Crystal; Space group; Case; Functional; Calculated band gap [eV]
Ti₂NbAl₃; P-3m1; -; LDA+SOC; 0.00
Cs₂Sn₂Cl₅I; Amm2; -2% (001) biaxial strain; HSE; 1.84
RuPtZnAl; F-43m; -; GGA-PBEsol; 0.00
ordered Mg₀.₂₅Cd₀.₇₅S; P-43m; -; DD-r²SCANH; 3.31